First-principles data

1. AgZnSbO₄ [I4̄, No. 82]: MACE-MPA-0 (machine-learned potential) (remark: without LO-TO splitting) top optical phonon 693 cm-1
2. Ba2SnOS3 [Immm]: DD-PBE0 calculated smallest direct gap 1.791 eV
3. LuInC₃N₆ [R3c, No. 161]: HSE06 volume 14.8 Å³/atom
4. Mn₂RuC₆P₆ [P3̄1m, No. 162]: HSE06 (remark: not the ground state) bulk modulus 22 GPa
5. Ca2CdWO6 [R3]: vdW-DF3-opt1 calculated band gap 3.17 eV
6. SrCa2LiN [P4/mmm], on the lattice of SrCa2AgN: r²SCAN density of states within about 0.2 eV of the Fermi level 0.646 states/eV per atom, Drude plasma energy (mean over directions) 3.496 eV, Drude plasma energy (in the basal plane) 3.439 eV, Drude plasma energy (along c) 3.607 eV, resistivity times mean free path, ρλ (mean over directions) 17.32 10⁻¹⁶ Ω m², resistivity times mean free path, ρλ (in the basal plane) 18.12 10⁻¹⁶ Ω m²
7. Cd₂Mg₂SSe₃ [P3m1, No. 156]: LAK volume 27.5 Å³/atom
8. MgHfGa₂ [P4/mmm, No. 123]: PET-OMAD-S (machine-learned potential) lowest optical phonon at the zone centre (negative if imaginary) 120.9 cm⁻¹
9. ZnZr₃ [Pmm2, No. 25]: LDA (VWN) calculated band gap 0.00 eV
10. manganous oxide [Cmc2₁, No. 36], -2% (001) biaxial strain: HSE06 longest distance from Mn to its first shell of neighbours 2.039 Å, strain normal to the (001) plane 2.145 %
11. InGeTe₂ [R3̄m, No. 166], -1.5% (0001) biaxial strain: HSE06 (remark: doubtful) energy relative to the unstrained cell 3.147 meV/atom
12. CuCNTe [R3m, No. 160]: PET-OMAD-S (machine-learned potential) elastic constant C44 6.33 GPa, Poisson's ratio (Hill average) 0.359, longitudinal speed of sound in a polycrystal 3.876 km/s, transverse speed of sound in a polycrystal 1.816 km/s, elastic Debye temperature 214.3 K
13. Cu₂GeSe₂Te [Imm2, No. 44]: r²SCAN lattice constant a 4.068 Å, lattice constant b 11.94 Å, lattice constant c 5.730 Å, density 5.792 g/cm³, mean distance to the nearest neighbour 2.426 Å
14. Mo3VSi4 [Pmmm]: r²SCAN energy of formation -0.08 eV/atom
15. Pb₂SnBr₆ [R3̄m, No. 166]: vdW-DF3-opt1 calculated band gap 1.95 eV
16. CdSn [Pm3̄m, No. 221]: PBEsol (remark: without LO-TO splitting) top optical phonon 86 cm-1